At the r2SCAN meta-GGA level, a (100)-oriented surface of VS (space group P6<sub>3</sub>/mmc, No. 194) shows a surface energy γ of 1.31 J/m². According to r2SCAN meta-GGA, a (001)-oriented surface of ThMo<sub>2</sub>O<sub>8</sub> (space group P2<sub>1</sub>/c, No. 14) has a surface energy γ of 0.46 J/m². At the r2SCAN meta-GGA level, a (012)-oriented surface of HfTa<sub>2</sub>C<sub>2</sub> (space group Fddd, No. 70) shows a surface energy γ of 2.50 J/m². At the r2SCAN meta-GGA level, the (110) surface of HfGe (space group I41/amd) shows a surface energy γ of 1.10 J/m².